DFT results

According to rev-vdW-DF2, the (11-20) surface of strontium copper selenide (SrCu2Se2) (P-3m1) (6.2 Å film) has an electron affinity (EA) of 3.1 eV.
At the r2SCAN meta-GGA level, the (001) surface of potassium gold sulfide (KAuS3) (C2/c) (6.9 Å film) shows an electron affinity (EA) of 2.8 eV.